Calculated properties

| crystal | symmetry | case | theory | result |
|---|---|---|---|---|
| ferberite (FeWO4) | P2/c | +0.75% biaxial strain in the (001) plane | PBEsol+DMFT | largest lasting moment of a d shell in the paramagnet 3.795 μB; largest instantaneous moment of a d shell 3.827 μB |
| Ti3N2O | C2/m | on the lattice of Ti3C2O | PBEsol+DMFT | largest lasting moment of a d shell in the paramagnet 0.149 μB; largest instantaneous moment of a d shell 1.465 μB; mass enhancement of the quasiparticles 1.253 |
| lanthanum cobalt bismuth antimonide (La$_{4}$CoBiSb) | No. 38 | +3% uniaxial strain along [100] | PBEsol+DMFT | largest lasting moment of a d shell in the paramagnet 0.080 μB; largest instantaneous moment of a d shell 1.392 μB; mass enhancement of the quasiparticles 1.034 |
| SrFeRuO6 | P-31m | - | PBEsol+DMFT | largest lasting moment of a d shell in the paramagnet 2.920 μB; largest instantaneous moment of a d shell 3.179 μB |
| calcium chromium oxide (Ca$_{2}$CrO$_{4}$) | No. 139 | - | PBEsol+DMFT | largest lasting moment of a d shell in the paramagnet 1.736 μB; largest instantaneous moment of a d shell 2.277 μB; mass enhancement of the quasiparticles 3.478 |
| molybdenum zinc oxide (Mo$_{2}$ZnO$_{4}$) | No. 227 | +0.75% uniaxial strain along [110] | PBEsol+DMFT | largest lasting moment of a d shell in the paramagnet 0.460 μB; largest instantaneous moment of a d shell 1.794 μB; mass enhancement of the quasiparticles 1.519 |
| samarium iron germanide (SmFeGe) | No. 129 | - | PBEsol+DMFT | largest lasting moment of a d shell in the paramagnet 0.476 μB; largest instantaneous moment of a d shell 1.825 μB; mass enhancement of the quasiparticles 1.403 |
| lanthanum rhodium gallium silicide (LaRhGa$_{4}$Si$_{2}$) | No. 123 | - | PBEsol+DMFT | largest lasting moment of a d shell in the paramagnet 0.000 μB; largest instantaneous moment of a d shell 1.136 μB; mass enhancement of the quasiparticles 1.008 |